DFT results

Formula	Case	Method	Remark	Energy relative to the polar Pca21 film [meV per formula unit]
vacancy-compensated Ca-doped Hf0.5Zr0.5O2 in the antipolar Pbca structure, 3.12% Ca on cation sites, 1.56% V_O on O sites	epitaxially strained to the (111) plane of the polar phase at -1% biaxial strain, in its own lowest-energy orientation, single Zr16Hf15CaO63 SQS	r²SCAN+rVV10	not checked against measurements	-18.0
vacancy-compensated Ca-doped ZrO2 in the antipolar Pbca structure, 3.12% Ca on cation sites, 1.56% V_O on O sites	epitaxially strained to the (111) plane of the polar phase at -2% biaxial strain, in its own lowest-energy orientation, single Zr31CaO63 SQS	DFT-PBEsol	not checked against measurements	-16.0
o-HfO2 (Pbcn)	in-plane lattice fixed to the polar phase's (101) plane at +1% biaxial strain, most stable orientation of this phase	HSE06 on r²SCAN+rVV10 geometries	not checked against measurements	27.1
Ba-doped tetragonal (P42/nmc) ZrO2 with Ba on 3.12% of cation sites and compensating vacancies on 1.56% of O sites	epitaxially strained to the (111) plane of the polar phase at +3% biaxial strain, in its own lowest-energy orientation, single Zr31BaO63 SQS	DFT-PBEsol	the same calculation in r2SCAN+rVV10 missed its lab check; the tetragonal cell is distorted, and is tetragonal only on average	-6.8